Computed values

We ran DFT-r2SCAN on BaTiP2S8 in P-3 and found that its band centre from the valence band top (filled shells, S 3p) is -2.46 eV.
When trigonal Gd2Cs2Se3S in P3m1, trigonal is calculated with r²SCAN+rVV10, the band centre from the valence band top (filled shells, Se 4p) is -1.36 eV, the electrons per atom (filled shells, S 3p) is 4.9 and the band centre from the valence band top (filled shells, S 3p) is -1.74 eV.
We ran DFT-r2SCAN on monoclinic GaAg3Se3 in P2_1/c, monoclinic and found that its band centre from the valence band top (filled shells, Se 4p) is -2.79 eV.
We ran r²SCAN+rVV10 on Rb2MgNpS4 in P2/m and found that its band centre from the valence band top (filled shells, S 3p) is -1.88 eV.
When monoclinic NbTeBr3 in P2/c, monoclinic is calculated with r²SCAN+rVV10, the band centre from the valence band top (filled shells, Br 4p) is -3.09 eV.
We ran r²SCAN+rVV10 on CaLa2Te4 in P2/m and found that its band centre from the valence band top (filled shells, Te 5p) is -1.61 eV.
When orthorhombic Gd2LiCsS4 in Cmcm, orthorhombic is calculated with r²SCAN+rVV10, the band centre from the valence band top (filled shells, S 3p) is -1.46 eV.
When monoclinic Sn4PoSe3 in Pm, monoclinic is calculated with r²SCAN+rVV10, the band centre from the valence band top (filled shells, Se 4p) is -3.19 eV.
We ran r²SCAN+rVV10 on monoclinic BiBrCl4 in C2/c, monoclinic and found that its band centre from the valence band top (filled shells, Cl 3p) is -1.92 eV.
We ran r²SCAN+rVV10 on K6InP3 in P1 and found that its band centre from the valence band top (filled shells, P 3p) is -0.68 eV.
When cubic perovskite MnTlCl3 in Pm-3m, cubic is calculated with r²SCAN+U+rVV10, the band centre from the valence band top (filled shells, Cl 3p) is -1.95 eV.
We ran r²SCAN+rVV10 on Cd4GeSe6 in Cc and found that its band centre from the valence band top (filled shells, Se 4p) is -2.02 eV.
We ran r²SCAN+U+rVV10 on monoclinic V2TlCs3Cl9 in C2/m, monoclinic and found that its band centre from the valence band top (filled shells, V 3d) is -1.82 eV, its electrons per atom (filled shells, Cl 3p) is 5.6 and its band centre from the valence band top (filled shells, Cl 3p) is -3.11 eV.
We ran r²SCAN+rVV10 on wurtzite InAs in P63mc and found that its band centre from the valence band top (filled shells, As 4p) is -2.61 eV.
When monoclinic GaNaTeSe in Cc, monoclinic is calculated with r²SCAN+rVV10, the band centre from the valence band top (filled shells, Te 5p) is -1.57 eV, the electrons per atom (filled shells, Se 4p) is 4.7 and the band centre from the valence band top (filled shells, Se 4p) is -2.11 eV.
We ran r²SCAN+rVV10 on orthorhombic Cs5GeP3 in Pnma, orthorhombic and found that its band centre from the valence band top (filled shells, P 3p) is -1.18 eV.